{"formula": "Ge-Ge + 2H complex at a regular bond near the nitrided GeO₂/Ge(001) interface", "case": "1.1 Å into the Ge from interface 2", "xc": "DFT-HSE06", "remark": "one site in one model; not checked against measurements", "reaction energy ΔE for passivation with a reservoir of H₂ molecules (Fermi level in the middle of the germanium band gap, negative when exothermic) [eV]": 0.58}
{"formula": "B substituting for Si, plus added H, near the interface of the HfO₂/SiO₂ stack on Si₀.₇₅Ge₀.₂₅(001) strained to Si", "case": "0.0 Å into the Si0.75Ge0.25 from interface 1, the upper (001) face of Si0.75Ge0.25 against SiO2", "xc": "DFT-HSE06", "remark": "one site in one model; not checked against measurements", "passivation energy ΔE_pass w.r.t. molecular H₂ at E_F − E_VBM = E_g/2 in Si₀.₇₅Ge₀.₂₅ (< 0 if exothermic) [eV]": -0.77}
{"formula": "V_O–H complex near the a-Al₂O₃/β-Ga₂O₃(-201) interface", "case": "6.0 Å into the β-Ga2O3 from interface 1", "xc": "DFT-r2SCAN", "remark": "one site in one model; the passivant doesn't stay bonded at the defect; its depth differs with its charge; not checked against measurements", "passivation reaction energy (negative if exothermic) exchanging atoms with H2 molecules (Fermi level at mid-gap of β-Ga2O3) [eV]": -0.26}
{"formula": "(110)-oriented Si with a HfO₂/SiO₂ stack on top", "case": "Si dangling bond (backed by three Si, a centre of the Pb family) with added H near the interface, 0.6 Å into the Si from interface 4, the lower (110) face of Si against SiO2", "xc": "DFT-r2SCAN", "remark": "one site in one model; a lower structure may be missing; the same calculation in HSE06 missed its lab check", "reaction energy ΔE for passivation with a reservoir of H₂ molecules (Fermi level in the middle of the silicon band gap, negative when exothermic) [eV]": -1.10}
{"formula": "O dangling bond (backed by one Si) with added H near the interface of amorphous SiO2 on monolayer MoS2", "case": "0.8 Å into the amorphous SiO2 from interface 2", "xc": "HSE06+D3(BJ)", "remark": "one site in one model; a lower structure may be missing; this method missed its lab check", "ΔE_pass vs. H₂ molecules, Fermi level at the monolayer MoS₂ midgap (exothermic < 0) [eV]": -2.61}
{"formula": "an O vacancy with added 2 H near the interface of SiO2 on relaxed Si0.25Ge0.75(001)", "case": "0.0 Å into the amorphous SiO2 from interface 1", "xc": "DFT-r2SCAN", "remark": "one site in one model; not checked against measurements", "passivation energy ΔE_pass w.r.t. molecular H₂ at E_F − E_VBM = E_g/2 in Si₀.₂₅Ge₀.₇₅ (< 0 if exothermic) [eV]": -0.02}
{"formula": "near-interfacial V_O defect with one H atom added, a-HfO₂ on a-Al₂O₃", "case": "0.9 Å into the amorphous Al2O3 from interface 1", "xc": "DFT-r2SCAN", "remark": "one site in one model; a lower structure may be missing; not checked against measurements", "ΔE of the passivation reaction with H₂ molecules as reference, E_F = midgap of a-HfO₂ (ΔE < 0 exothermic) [eV]": -0.76}
{"formula": "Zn on Ga's site with added H near the interface of Al2O3 on GaN(0001)", "case": "3.4 Å into the GaN from interface 1, the Ga face, (0001), of GaN against Al2O3", "xc": "DFT-HSE06", "remark": "one site in one model; not checked against measurements", "passivation energy ΔE_pass w.r.t. molecular H₂ at E_F − E_VBM = E_g/2 in GaN (< 0 if exothermic) [eV]": -0.37}
{"formula": "B on Si's site with added H near the interface of Si4O5N2 on Si(001)", "case": "3.5 Å into the Si from interface 1", "xc": "HISS", "remark": "one site in one model; not checked against measurements", "reaction energy ΔE for passivation with a reservoir of H₂ molecules (Fermi level in the middle of the silicon band gap, negative when exothermic) [eV]": 0.02}